Computed values

With transition-state theory on optB88-vdW//r²SCAN+rVV10, we obtain for the reaction [C4H10O3Si]H* + Hf(NMe2)4 → [C4H10O3Si]Hf(NMe2)3* + HNMe2 (Hf(NMe2)4 = tetrakis(dimethylamido)hafnium) at a full inhibitor layer of butyltrihydroxysilane (bound by Si(nBu)(OH)3 + NH2* → SiC4H11O3* + NH3; 3.4 per nm²), less one molecule per cell, on amorphous Si₃N₄ with 4.3×10¹⁴ cm⁻² NH₂ and 4.3×10¹⁴ cm⁻² NH (1.16 nm² slab cell, gas phase at 10 Pa) (remark: not checked against measurements; an unconfirmed saddle; its edge-sharing tetrahedra may be unusually reactive; one patch of a glass that a learned potential made; the reference layer relaxed to a lower form; the slab has a lower form; with estimated vibrations) an Arrhenius activation energy of the surface reaction starting from the adsorbed state at 250 °C of 0.14 eV, a log10 of the rate constant from the adsorbed state in s⁻¹ at 250 °C of 8.1, a log10(k_−1/s⁻¹) for the reverse step at 250 °C of 7.8 and a log10 of the reactive sticking coefficient at 250 °C of 0.0.
With transition-state theory on r²SCAN+rVV10, we obtain for the reaction [C2H5O]* + HfCl4 → Cl* + [C2H5O]HfCl3 at a full inhibitor layer of ethanol (bound by EtOH + OH* → C2H5O* + H2O; 5.9 per nm²), less one molecule per cell, on amorphous HfO₂ with 6.7 OH/nm² (1.19 nm² slab cell, gas phase at 10 Pa) (remark: not checked against measurements; from a constrained structure, not a true saddle; one patch of a glass that a learned potential made; the top may be a constrained point on the way into the layer; with estimated vibrations) an Arrhenius activation energy of the surface reaction starting from the adsorbed state at 250 °C of 0.14 eV, a log₁₀ of the Arrhenius prefactor for the surface reaction starting from the adsorbed state, in s⁻¹, at 250 °C of 12.1, a log10 of the rate constant from the adsorbed state in s⁻¹ at 250 °C of 10.7 and a log10 of the reactive sticking coefficient at 250 °C of -1.3.
With transition-state theory on r²SCAN+rVV10, we obtain for the reaction [C2H3O2]* + MoCl5 → Cl* + [C2H3O2]MoCl4 at a full inhibitor layer of acetic acid (bound by AcOH + OH* → C2H3O2* + H2O; 3.4 per nm²) on amorphous SiO2 with 4.1 OH per nm² (1.45 nm² cell, gas at 10 Pa) (remark: not checked against measurements; from a constrained structure, not a true saddle; one patch of a glass that a learned potential made; the slab has a lower form; with estimated vibrations) an Arrhenius activation energy of the surface reaction starting from the adsorbed state at 400 °C of 1.83 eV, a log₁₀ of the Arrhenius prefactor for the surface reaction starting from the adsorbed state, in s⁻¹, at 400 °C of 13.2, a log10 of the rate constant from the adsorbed state in s⁻¹ at 400 °C of -0.5, a log10(k_−1/s⁻¹) for the reverse step at 400 °C of 1.4 and a log10 of the reactive sticking coefficient at 400 °C of -9.7.
Calculations on the reaction HfCp(NMe2)3 → C11H22HfN3* + H* (by C-H scission; HfCp(NMe2)3 = (cyclopentadienyl)tris(dimethylamido)hafnium) at a full inhibitor layer of butylamine (bound by BuNH2 → C4H10N* + ½ H2; 6.1 per nm²), less one molecule per cell, on clean (111) surface of copper (1.48 nm² slab cell, gas phase at 10 Pa) with transition-state theory on optB88-vdW//r²SCAN+rVV10 (remark: not checked against measurements; a higher saddle may lie on the way; a surface atom is drawn up, over an unknown barrier; an unconfirmed saddle; with estimated vibrations) yield an Arrhenius activation energy of the surface reaction starting from the adsorbed state at 250 °C of 2.04 eV, a log10 of the rate constant from the adsorbed state in s⁻¹ at 250 °C of -6.9 and a log10 of the reactive sticking coefficient at 250 °C of -19.7.